OH-terminated α-cristobalite SiO2(101) with 4.9 single Si-OH groups per nm², band of the symmetric Mo-Cl stretch of Cl bonded to Mo (mixed with the skeletal bend at Mo bonded to two Cl and three O; torsion of OH bonded to Si; one mode per cell) at the reacting site after the step O-MoOCl3* + H2O → O-MoOCl2(OH)* + HCl (earlier: MoOCl4 binds at O-H and loses Cl as HCl), cell area 1.6 nm² by DFT-PBEsol (remark: not checked against measurements; the product may have lower forms; less sure, as it couples to atoms that were held) => IR intensity per cell with the field normal to the surface 1.7 km/mol
half a monolayer of O in threefold-hollow sites on Mo(110), 2×1, band of the antisymmetric deformation of CH3 bonded to Si (mixed with the antisymmetric deformation of CH3 bonded to N; umbrella of CH3 bonded to N; 7 modes per cell) at the reacting site after the step SiMe3(NMe2) → SiMe3* + NMe2*, cell area 1.1 nm² by rev-vdW-DF2 (remark: such values missed their lab check in r2SCAN+rVV10; the product may have lower forms) => harmonic band position averaged over modes with intensities as weights 1404 1/cm
amorphous La2O3, reaction La-O + NH3 → La-NH2 + H-O of one molecule with one La-O bond, at one 2.46 Å bond picked as typical, with the attacked La bonded to 7 O, and the leaving O to 4 La at angles of 104°, 106° and 135° to the bond by r²SCAN+rVV10 (remark: a learned potential made the glass; other bonds change too; the attacked bond doesn't fully break; includes a lasting rearrangement of the glass) => zero-point correction to ETS, with the free gas and the empty glass as reference -0.05 eV, change in zero-point energy on reaction (from the free molecule and the empty glass) 0.05 eV
thermal-mode ALD of CoSi2, step 1 CoH(PF3)4, step 2 SiH3N(CH3)2, on the Si-terminated CoSi2(111) growth surface, doses: 10 Pa for 2 s then 100 Pa for 10 s, with 5 s purges by a mean-field microkinetic model on RPBE//rev-vdW-DF2 (worse than guessing on published processes) (remark: this model missed its lab check; growth from the precursor alone may be false; saturation is unsure, as dense layers rebuild the surface; no growth of CoSi2; that may be false, as this functional puts deposition too far uphill) => net growth per cycle (GPC) of Co at 100 °C 0.00 atoms/nm², net growth per cycle (GPC) of Si at 100 °C 0.00 atoms/nm², net growth per cycle (GPC) of Co at 200 °C 0.00 atoms/nm², net growth per cycle (GPC) of Si at 200 °C 0.00 atoms/nm², net growth per cycle (GPC) of Co at 300 °C 0.00 atoms/nm², net growth per cycle (GPC) of Si at 300 °C 0.00 atoms/nm²
hydroxylated monoclinic HfO2(-111), with 2.3 terminal OH and 2.3 bridging OH per nm², Si atom (bonded to 4 Br, and to 2 O of the surface) of intact adsorbed SiBr4, coverage 0.76 per nm² by PBEsol ΔSCF on r²SCAN+rVV10 geometries (remark: its lab check passed, but had no case like this; partly dissociated, with a bond stretched by over 18%; at best metastable, as a reacted form is lower) => BE(Si 2p3/2) relative to E_vac of the surface prior to adsorption (single-line experimental calibration) 107.61 eV
amorphous InGaZnO4 with a low mass density of 5.24 g cm⁻³, O atom (bonded to 1 In, 1 Ga and 1 Zn; 2.86 Å from the defect) at an O vacancy with one H 4.2 Å away (charge -1; as H on metal; the missing O was bonded to 2 In and 1 Zn; the metals nearest to the vacant site are In at 1.6 Å, In at 1.8 Å, Zn at 2.2 Å, Zn at 2.6 Å and In at 3.4 Å) by DFT-r2SCAN (remark: such values missed their lab check; a learned potential made the glass; metals trap two of the electrons, and in HSE06 such forms are almost never as stable as charge +1) => ¹⁷O quadrupolar coupling constant C_Q 4.88 MHz, EFG tensor asymmetry 0.22
reaction Rh(hfac)(CO)2* → Rh(CF3C(O)CC(CF3)O)(CO)2* + H* on Rh(211) precovered with 10.1 H per nm², 1.78 nm² cell, hfac: hexafluoroacetylacetonate by RPBE//rev-vdW-DF2 (remark: the barrier may be far too high, as the path may not begin at the reactant's lowest pose) => Ea,app (from the gas-phase reactant) 1.25 eV
NiSi (nickel monosilicide) (Pnma), C(i) defect, energetically preferred site, C with 3 Si and 3 Ni neighbors by DFT-r2SCAN (remark: rough, from a coarse k-mesh) => V_rel 8.7 Å^3
polar Pca2₁ phase of HfO2 with 6.25 cat.% Lu and compensating vacancies on 1.56% of O sites, (001) film, +2% biaxial strain, one Hf30Lu2O63 SQS by r²SCAN+rVV10 => effective coordination number of lutetium 6.3, average bond length of Lu 2.232 Å, effective coordination number of hafnium 6.6, average bond length of Hf 2.141 Å, effective coordination number of oxygen 3.3, average bond length of O 2.145 Å
bare Ru(10-10), ordered monolayer of the amine C6H7N (R-NH2 → RNH2*, R = phenyl), 4.36 molecules per nm², 2 per cell by optB88-vdW on rev-vdW-DF2 geometries (remark: this kind of calculation missed its lab check; such changes were mostly too negative; noisy by about 0.05 eV) => work function shift ΔΦ on coating -2.18 eV
Cu (copper) (Fm-3m), randomly distributed substitutional Ar on Cu sites, defect-to-lattice-site ratio 5.8:100 by DFT-PBEsol (remark: the lattice partly rebuilt itself on relaxing; a cell changed shape, which a film might not allow) => Fermi-level DOS per atom 0.30 states/(eV atom)
GaN(10-10) passivated by one NH2 on each outermost Ga and one H on each outermost N, after replacing 2.0 NH2 per nm² by Br, reaction NH2(surface) + HBr(g) → Br(surface) + NH3(g), 0.99 nm² surface cell by r²SCAN+rVV10 (remark: not checked against measurements) => average ΔE of reaction over the coverage range from zero to the present coverage -1.20 eV, coverage-averaged reaction energy, 1.0 nm⁻² → this coverage -1.18 eV